Relaxed structures from a DFT study of a Si vacancy near the interface of Al2O3 on 4H-SiC(0001)

They can include metastable forms and reference structures, such as a clean host or a free molecule. Learned potentials proposed many of the starting structures, and made any amorphous part.

A periodic cell (Al100C150H8O162Si149, net moment 2 μB), relaxed in HSE06:
569
Lattice="10.6706 11.0892 0 -11.5242 11.0892 0 0.2194 0.2714 24.2736" pbc="T T T"
C -3.355 11.885 0.124
C 7.742 11.883 0.131
C -0.774 3.077 0.236
C -3.791 3.742 0.225
C 4.274 4.444 0.173
C -4.619 6.656 0.245
C 0.423 8.205 0.216
C -5.519 9.625 0.196
C 5.574 9.627 0.188
C -1.198 14.175 0.21
C -4.212 14.844 0.197
C 3.847 15.525 0.189
C -5.047 17.75 0.223
C 0.008 19.3 0.213
C 0.054 0.089 0.297
C -7.67 7.523 0.305
C 3.42 7.517 0.282
C -2.433 8.908 0.273
C -8.509 10.481 0.296
C 2.572 10.477 0.28
C -0.391 11.175 0.308
C -6.354 12.609 0.323
C 4.735 12.604 0.328
C -2.852 20.003 0.257
C 2.219 2.332 0.396
C 1.287 5.231 0.377
C -1.643 5.973 0.442
C 1.776 13.423 0.38
C 0.861 16.328 0.367
C -2.066 17.073 0.423
Si -2.495 2.517 0.802
Si -6.365 6.188 0.786
Si 4.732 6.195 0.769
Si -4.214 8.403 0.82
Si 6.886 8.404 0.796
Si -5.044 11.355 0.804
Si 6.048 11.352 0.813
Si -2.918 13.617 0.769
Si -5.917 14.368 0.828
Si 0.462 1.836 0.897
Si -3.373 5.444 0.918
Si 1.695 7.013 0.873
Si -7.176 9.216 0.937
Si 3.908 9.21 0.91
Si -10.223 9.9 0.896
Si 0.857 9.895 0.895
Si -2.122 10.677 0.882
Si 8.996 10.68 0.863
Si 0.017 12.927 0.89
Si 5.172 14.355 0.856
Si -3.796 16.545 0.895
Si 1.273 18.106 0.877
Si 2.639 4.053 1.014
Si -1.194 7.696 1.002
Si -8.024 12.156 1.017
Si 3.049 12.158 0.994
Si 2.199 15.142 1.008
Si -0.822 15.832 1.05
Si -1.613 18.793 0.991
Si -0.393 4.735 1.066
C -2.497 2.517 2.734
C -6.368 6.216 2.72
C 4.733 6.233 2.705
C -4.205 8.446 2.748
C 6.9 8.445 2.715
C -5.055 11.396 2.717
C 6.033 11.385 2.732
C -2.911 13.635 2.686
C -5.92 14.385 2.726
C 0.504 1.798 2.79
C -3.37 5.467 2.802
C 1.745 6.964 2.78
C -7.196 9.215 2.816
C 3.876 9.208 2.783
C -10.176 9.927 2.786
C 0.89 9.922 2.786
C -2.116 10.666 2.792
C 9.022 10.669 2.761
C 3.026 12.144 2.837
C 0.037 12.89 2.788
C 5.168 14.352 2.76
C -3.793 16.574 2.778
C 1.323 18.059 2.783
C -1.642 18.802 2.845
C 2.634 4.018 2.863
C -0.374 4.734 2.897
C -1.227 7.703 2.855
C -8.02 12.137 2.869
C 2.178 15.11 2.853
C -0.809 15.838 2.88
Si -4.62 13.14 3.28
Si -1.22 1.301 3.399
Si -2.099 4.23 3.439
Si -5.085 4.988 3.397
Si 3.05 5.76 3.419
Si -2.948 7.203 3.419
Si -5.919 7.934 3.379
Si 5.178 7.954 3.359
Si -8.904 8.693 3.423
Si 2.17 8.691 3.415
Si -0.828 9.443 3.429
Si -3.836 10.183 3.438
Si 7.313 10.166 3.38
Si 4.33 10.911 3.418
Si -9.744 11.644 3.432
Si 1.303 11.646 3.423
Si -1.695 12.401 3.402
Si 6.463 13.113 3.37
Si -7.575 13.876 3.448
Si 3.474 13.874 3.439
Si -2.533 15.339 3.42
Si -5.502 16.102 3.38
Si 2.612 16.842 3.423
Si -3.365 18.304 3.404
Si -1.22 20.535 3.422
Si 0.926 3.506 3.468
Si 0.056 6.477 3.467
Si -6.697 10.912 3.475
Si 0.467 14.598 3.462
Si -0.368 17.572 3.463
C -1.201 1.3 5.298
C 0.958 3.5 5.341
C -2.079 4.239 5.323
C 3.055 5.741 5.31
C 0.054 6.473 5.341
C -2.952 7.21 5.307
C -5.932 7.913 5.284
C 5.17 7.957 5.27
C -8.899 8.685 5.313
C 2.162 8.691 5.307
C -0.869 9.458 5.313
C 7.309 10.172 5.279
C 4.307 10.91 5.303
C -9.693 11.638 5.317
C 1.278 11.651 5.309
C -1.795 12.428 5.298
C 6.459 13.115 5.278
C -7.486 13.847 5.328
C 3.462 13.86 5.321
C 0.458 14.594 5.335
C -2.537 15.364 5.301
C -5.482 16.115 5.274
C 5.592 16.07 5.294
C 2.606 16.817 5.314
C -0.373 17.563 5.338
C -3.362 18.328 5.297
C -1.212 20.539 5.308
C -3.975 10.228 5.388
C -6.573 10.886 5.404
Si 0.521 1.775 5.94
Si 2.686 3.998 5.94
Si -0.358 4.734 5.946
Si -3.37 5.477 5.928
Si 4.756 6.234 5.924
Si 1.762 6.96 5.947
Si -1.248 7.711 5.932
Si -4.25 8.421 5.941
Si 6.873 8.454 5.917
Si -7.181 9.153 5.943
Si 3.881 9.182 5.921
Si -10.168 9.92 5.937
Si 0.864 9.922 5.932
Si -2.187 10.692 5.934
Si 9.018 10.668 5.92
Si 6.023 11.394 5.914
Si -7.953 12.122 5.943
Si 3.01 12.136 5.926
Si -0.025 12.882 5.936
Si 8.164 13.605 5.928
Si -3.123 13.699 5.936
Si 5.181 14.347 5.922
Si -5.736 14.378 5.948
Si 2.175 15.089 5.94
Si -0.822 15.831 5.942
Si -3.79 16.612 5.917
Si 4.315 17.294 5.933
Si 1.336 18.048 5.949
Si -1.653 18.811 5.928
C -5.171 10.968 6.082
C -5.093 11.314 7.61
C 0.495 1.772 7.82
C 2.634 3.997 7.82
C -0.371 4.73 7.825
C -3.36 5.476 7.808
C 4.754 6.224 7.812
C 1.761 6.947 7.828
C -1.236 7.701 7.805
C -4.232 8.41 7.818
C 6.87 8.442 7.804
C -7.213 9.153 7.828
C 3.883 9.175 7.815
C 0.895 9.902 7.813
C -2.104 10.653 7.804
C 9.01 10.662 7.803
C 6.015 11.385 7.798
C -8.048 12.126 7.811
C 3.024 12.13 7.806
C 0.03 12.862 7.814
C -2.979 13.61 7.819
C 8.15 13.602 7.815
C -5.895 14.358 7.824
C 5.182 14.35 7.808
C 2.179 15.084 7.823
C -0.819 15.821 7.823
C -3.789 16.584 7.803
C 4.317 17.297 7.82
C 1.328 18.031 7.831
C -1.659 18.801 7.804
C 0.488 20.992 7.817
Si -0.806 2.996 8.433
Si -1.656 5.979 8.442
Si 0.47 8.173 8.448
Si -2.528 8.921 8.437
Si 8.577 8.936 8.436
Si -5.507 9.634 8.449
Si 2.599 10.41 8.448
Si -0.391 11.129 8.429
Si -3.418 11.86 8.377
Si 7.712 11.876 8.438
Si -6.323 12.601 8.366
Si 4.741 12.624 8.421
Si -9.317 13.361 8.444
Si 1.748 13.359 8.442
Si -1.261 14.085 8.427
Si -7.186 15.581 8.438
Si 3.894 15.573 8.441
Si -2.088 17.081 8.443
Si -0.796 22.22 8.434
Si 1.339 5.218 8.455
Si -4.641 6.69 8.461
Si 3.466 7.448 8.452
Si 5.591 9.664 8.456
Si -8.481 10.405 8.452
Si -4.209 14.876 8.475
Si 6.887 14.858 8.454
Si 0.893 16.306 8.459
Si -5.063 17.805 8.453
Si 3.033 18.522 8.461
Si 0.048 19.266 8.452
C -0.824 2.981 10.312
C -1.641 5.996 10.313
C -4.636 6.69 10.343
C 3.455 7.441 10.348
C 0.48 8.159 10.341
C -2.53 8.929 10.31
C 8.57 8.94 10.313
C -0.38 11.112 10.308
C -3.432 11.859 10.287
C 7.687 11.869 10.333
C -6.329 12.621 10.253
C 4.743 12.637 10.292
C -1.265 14.07 10.306
C -7.191 15.574 10.332
C 3.896 15.568 10.333
C -2.07 17.094 10.313
C -5.059 17.796 10.337
C 0.055 19.251 10.344
C -0.795 22.204 10.315
C 1.332 5.2 10.361
C -5.515 9.643 10.355
C 5.58 9.654 10.36
C -8.487 10.419 10.352
C 2.602 10.422 10.352
C -9.317 13.366 10.35
C 1.76 13.364 10.352
C -4.198 14.895 10.38
C 6.896 14.881 10.369
C 0.893 16.288 10.364
C 3.024 18.522 10.355
Si 0.481 1.759 10.895
Si 2.632 4 10.941
Si -0.408 4.72 10.936
Si 4.765 6.218 10.94
Si 0.898 9.879 10.944
Si -2.114 10.652 10.882
Si 8.997 10.656 10.902
Si -8.022 12.149 10.936
Si 0.035 12.846 10.891
Si -2.98 13.579 10.878
Si 8.129 13.588 10.894
Si -5.896 14.344 10.9
Si 5.195 14.349 10.914
Si 2.192 15.086 10.943
Si -0.847 15.809 10.933
Si 4.332 17.298 10.945
Si 0.481 20.969 10.948
Si -3.31 5.536 11.033
Si 1.752 6.917 10.961
Si -1.243 7.719 10.954
Si -4.226 8.411 10.991
Si 6.871 8.424 10.993
Si -7.223 9.158 10.951
Si 3.871 9.165 10.951
Si -5.124 11.37 10.963
Si 5.971 11.381 10.975
Si 3.055 12.153 10.954
Si -3.739 16.639 11.036
Si 1.319 18.004 10.966
Si -1.67 18.815 10.957
H 0.507 1.716 12.37
H 4.735 6.192 12.431
H 0.055 12.8 12.366
H 4.301 17.268 12.435
O -0.522 4.654 12.518
O -2.041 10.738 12.517
O 9.076 10.738 12.535
O -3.092 13.491 12.541
O -0.961 15.743 12.515
O 2.787 4.017 12.622
O 1.835 6.873 12.624
O -1.354 7.899 12.607
O -4.189 8.279 12.588
O 6.908 8.294 12.59
O -7.345 9.253 12.603
O 3.745 9.258 12.603
O 0.881 9.682 12.588
O -5.349 11.426 12.593
O 5.742 11.43 12.604
O -7.876 12.249 12.613
O 3.205 12.251 12.631
O 8.012 13.528 12.557
O -5.908 14.264 12.572
O 5.192 14.281 12.586
O 2.355 15.104 12.624
O 1.402 17.959 12.629
O -1.78 18.995 12.609
O 0.462 20.772 12.592
O -3.094 5.707 12.661
O -3.529 16.816 12.661
Al -2.986 7.424 13.549
Al -6.852 10.828 13.463
Al 4.237 10.832 13.469
Al -7.491 13.998 13.539
Al 3.606 14.003 13.545
Al -3.415 18.522 13.549
Al -1.734 4.095 13.658
Al 2.012 8.49 13.663
Al -0.942 9.436 13.674
Al -1.974 12.132 13.726
Al 9.135 12.133 13.745
Al -4.616 13.441 13.736
Al 6.482 13.453 13.749
Al -2.157 15.184 13.665
Al 1.582 19.576 13.666
Al -1.365 20.528 13.681
Al 2.554 5.417 13.927
Al 2.123 16.505 13.928
O -0.77 2.612 14.135
O -1.204 13.698 14.131
O -0.639 11.114 14.395
O 10.47 11.117 14.408
O -3.353 3.772 14.582
O -2.401 8.902 14.609
O -8.379 10.138 14.589
O 2.715 10.137 14.593
O -3.572 12.113 14.596
O 7.528 12.117 14.598
O -6.383 13.043 14.626
O 4.716 13.052 14.633
O -3.782 14.861 14.565
O -2.829 19.998 14.611
O 3.937 4.392 14.72
O 2.872 7.081 14.72
O 3.507 15.482 14.723
O 2.446 18.169 14.72
O 0.476 8.792 14.769
O 0.049 19.873 14.769
Al -10.014 11.033 14.87
Al 1.07 11.024 14.868
O -9.505 12.747 14.88
O 1.577 12.738 14.887
O 1.269 4.54 14.954
O 0.837 15.626 14.953
Al 0.706 2.789 15.056
O -1.324 5.211 15.053
O -5.955 10.475 15.133
O 5.136 10.486 15.142
Al 0.27 13.874 15.056
O -1.753 16.299 15.054
O -3.46 6.816 15.236
O -3.886 17.909 15.235
Al -3.133 5.135 15.719
Al -3.565 16.224 15.713
Al -4.417 11.183 15.776
Al 6.681 11.188 15.778
Al 0.146 5.48 15.975
Al -0.282 16.568 15.977
Al -7.283 9.619 16.058
Al 3.808 9.623 16.064
Al -2.946 8.381 16.215
Al -6.786 12.463 16.233
Al 4.313 12.461 16.236
Al -3.372 19.475 16.216
Al -7.086 15.476 16.409
Al 4.012 15.474 16.411
Al 2.832 7.164 16.477
Al 2.408 18.251 16.478
O -0.135 2.389 16.642
O 0.966 6.893 16.608
Al 0.369 8.621 16.594
O -10.517 10.672 16.622
O 0.569 10.669 16.623
O -0.575 13.48 16.64
O 0.54 17.979 16.61
Al -0.054 19.709 16.594
O -5.298 15.46 16.749
O -6.574 8.011 16.824
O 4.52 8.014 16.822
O -8.796 8.881 16.836
O 2.299 8.883 16.845
O 5.798 15.46 16.758
O -3.735 10.013 16.893
O 7.362 10.018 16.893
O -5.128 12.472 16.888
O 5.971 12.474 16.893
O -7.632 11.122 17.019
O 3.46 11.125 17.027
O -7.479 13.858 17.13
O 3.617 13.856 17.128
O -1.818 19.555 17.149
O -1.394 8.46 17.152
O -2.211 5.065 17.319
O 3.248 5.534 17.258
O -2.642 16.158 17.315
O 2.822 16.621 17.257
Al 0.237 0.941 17.567
O 0.348 4.706 17.635
Al -0.201 12.032 17.564
O -0.081 15.793 17.635
O -3.806 7.447 17.711
Al -4.679 14.036 17.692
Al 6.422 14.037 17.698
O -4.236 18.543 17.709
Al -1.056 3.568 17.755
Al -1.49 14.661 17.755
Al -9.177 10.432 17.855
Al 1.91 10.438 17.858
O -2.999 13.72 18.091
O 8.105 13.717 18.093
Al -5.468 7.785 18.198
Al 5.625 7.789 18.197
Al 1.881 5.164 18.415
Al -2.461 6.474 18.362
O -9.678 12.174 18.389
O 1.407 12.181 18.386
Al 1.454 16.252 18.411
Al -2.887 17.571 18.355
O -1.45 11.23 18.542
O 9.657 11.228 18.544
O 0.576 9.065 18.633
Al -8.248 13.194 18.574
Al 2.846 13.192 18.569
O 0.155 20.16 18.631
Al -3.966 10.313 18.682
Al 7.124 10.316 18.681
O -5.544 9.48 18.894
O 5.544 9.486 18.889
Al -1.202 9.061 18.977
Al -1.627 20.165 18.975
O -0.463 2.619 19.242
O 2.374 3.548 19.201
O -0.898 13.713 19.243
O 1.947 14.636 19.198
O -8.377 9.964 19.331
O 2.697 9.988 19.346
O -1.283 7.236 19.423
Al 8.724 12.549 19.404
Al -2.379 12.552 19.401
O -5.366 14.555 19.358
O 5.735 14.552 19.365
O -1.708 18.334 19.415
O -5.737 6.464 19.516
O 5.356 6.466 19.51
O -4.155 11.901 19.548
O -6.925 12.275 19.484
O 4.169 12.277 19.485
O -2.902 9.306 19.62
O 8.191 9.311 19.614
O 6.945 11.903 19.551
O 1.694 6.429 19.684
Al -6.781 10.468 19.678
Al 4.304 10.468 19.677
O 1.274 17.52 19.675
O -2.966 5.512 19.77
Al 1.777 8.422 19.845
O -3.395 16.611 19.763
Al 1.352 19.516 19.85
Al -5.051 16.214 19.941
Al -4.623 5.119 19.953
Al 1.013 2.837 20.126
Al 0.583 13.926 20.119
Al -5.612 13.148 20.457
Al 5.487 13.143 20.46
O 3.37 8.125 20.622
O -7.746 8.109 20.658
Al -1.67 6.292 20.931
Al -2.091 17.392 20.921
O -0.895 9.695 20.986
O -1.321 20.79 20.967
Al -6.665 6.887 21.06
Al 4.427 6.891 21.058
O -10.003 12.46 21.061
O 1.081 12.46 21.065
O 0.684 4.178 21.206
O -1.915 12.245 21.203
O 9.19 12.244 21.209
O 0.265 15.275 21.194
Al 1.505 5.813 21.432
Al -2.589 9.189 21.423
Al 8.513 9.196 21.414
O -6.595 10.318 21.443
O 4.501 10.326 21.443
Al 1.091 16.907 21.422
O 1.364 9.092 21.53
Al -0.38 11.354 21.512
Al 10.73 11.351 21.507
O 0.939 20.222 21.53
O 3.422 5.473 21.605
O -7.108 13.648 21.613
O 3.991 13.645 21.618
O 3.005 16.558 21.61
O -0.076 6.844 21.74
O -2.82 7.399 21.718
O -0.489 17.95 21.724
O -3.24 18.496 21.714
O -4.649 5.149 21.791
O -4.319 13.436 21.787
O 6.777 13.431 21.796
O -5.075 16.244 21.776
O -5.373 7.87 21.865
O 5.726 7.879 21.853
O -1.848 4.697 22.025
O -3.843 10.358 21.976
O 7.259 10.361 21.975
O -2.267 15.797 22.007
Al -8.074 9.334 22.069
Al 3.02 9.332 22.052
Al 2.556 12.537 22.141
Al -8.537 12.531 22.15
Al -3.272 12.031 22.383
Al 7.829 12.033 22.387
Al -3.439 3.959 22.53
Al -0.019 8.534 22.535
Al -5.358 9.588 22.506
Al 5.742 9.595 22.496
Al -3.859 15.058 22.507
Al -0.435 19.631 22.531
Al -4.212 6.787 22.587
Al -7.588 15.158 22.626
Al 3.515 15.155 22.632
Al -4.638 17.881 22.569
Al -0.673 15.32 22.734
Al -0.254 4.22 22.751
O 3.535 8.067 23.147
O -1.757 9.138 23.148
O -8.322 10.97 23.07
O 2.747 10.967 23.053
O -2.167 20.243 23.133
O 2.625 2.808 23.214
O 1.234 5.263 23.237
O -7.55 8.084 23.173
O -11.132 11.441 23.158
O -0.079 11.424 23.168
O 2.181 13.908 23.199
O 0.808 16.37 23.225
H -6.175 12.865 23.504
H 4.927 12.87 23.509
H -1.372 6.291 23.628
H -1.79 17.395 23.609
